monoclinic F₇GdPt in P2₁/c
functional: DFT-r2SCAN
energy separation to the next valence band of the same spin: 0.00 eV

Rb2Co3Se4 in Fmmm
functional: r2SCAN+rVV10
energy separation to the next valence band of the same spin: 0.00 eV

hexagonal AgCuF₃ in P6₃/mmc
functional: DFT-r2SCAN
energy separation to the next valence band of the same spin: 0.00 eV

PbCuP2O7 in P21/c
functional: DFT-r2SCAN
energy separation to the next valence band of the same spin: 0.01 eV

trigonal Br₆MnSnSr in P-31c
functional: r2SCAN+U+rVV10
energy separation to the next valence band of the same spin: 0.38 eV

rhombohedral FeInO₃ in R-3
functional: r2SCAN+U
energy separation to the next valence band of the same spin: 0.00 eV

TlMgPuCl6 in P-31c
functional: r2SCAN+rVV10
energy separation to the next valence band of the same spin: 0.00 eV
energy offset to the valence-band maximum of the other spin channel: 1.50 eV

Y2MnHfO6 in P21/c
functional: r2SCAN+U
energy separation to the next valence band of the same spin: 0.00 eV

monoclinic Br₈Co₂Pu in C2/m
functional: r2SCAN+U+rVV10
energy separation to the next valence band of the same spin: 0.00 eV

rhombohedral BaEu₂O₈V₂ in R-3m
functional: DFT-r2SCAN
energy separation to the next valence band of the same spin: 0.00 eV

monoclinic CrI₆LiRb₂ in C2/m
functional: r2SCAN+U+rVV10
energy separation to the next valence band of the same spin: 0.05 eV

tetragonal Ag₂Fe₂O₅S₂Sr₃ in I4/mmm
functional: DFT-r2SCAN
energy separation to the next valence band of the same spin: 0.00 eV

trigonal FeO₆TeTl in P-31c
functional: r2SCAN+U
energy separation to the next valence band of the same spin: 0.00 eV

Cs3La2NpS6 in C2/m
functional: r2SCAN+rVV10
energy separation to the next valence band of the same spin: 0.00 eV

orthorhombic Fr₂Rh₃Se₄ in Fmmm
functional: r2SCAN+rVV10
energy separation to the next valence band of the same spin: 0.01 eV

orthorhombic BaMgMnS₃ in Cmcm
functional: DFT-r2SCAN
energy separation to the next valence band of the same spin: 0.00 eV

CoGa2S4 in I-42m
functional: DFT-r2SCAN
energy separation to the next valence band of the same spin: 0.34 eV

monoclinic FOV in P2₁/c
functional: r2SCAN+U
energy separation to the next valence band of the same spin: 0.00 eV

tetragonal Ba₂CuF₂O₂ in I4/mmm
functional: DFT-r2SCAN
energy separation to the next valence band of the same spin: 1.09 eV

orthorhombic At₂Fe in Ibam
functional: r2SCAN+rVV10
energy separation to the next valence band of the same spin: 0.45 eV

orthorhombic InLaMnSe₃ in Cmcm
functional: r2SCAN+rVV10
energy separation to the next valence band of the same spin: 0.08 eV

trigonal ordered RbGdTe₁.₅S₀.₅ in P3m1
functional: r2SCAN+rVV10
energy separation to the next valence band of the same spin: 0.00 eV

α-MnSe in Fm-3m
functional: DFT-r2SCAN
energy separation to the next valence band of the same spin: 0.00 eV

triclinic C₂H₈Br₃CuNO in P-1
functional: r2SCAN+rVV10
energy separation to the next valence band of the same spin: 0.04 eV